## InSb, (001) plane strained biaxially by +2%
r²SCAN results
mass density: 5.472 g/cm3
nearest-neighbor distance averaged over all atoms: 2.858 Å
smallest first-neighbour distance of indium: 2.858 Å
maximum distance from In to its first-shell neighbors: 2.858 Å
strain perpendicular to the (001) plane: -2.130 %
lab value: unstrained InSb (cubic, F-43m): density = 5.789 g/cm³ (single crystal, 298 K)